[DFT (r2SCAN)] TlTiO(PO4) (space group Pnna): distance to the next valence band = 0.04 eV
[r²SCAN+rVV10] TaBr2F2 (space group Immm): distance to the next valence band = 1.34 eV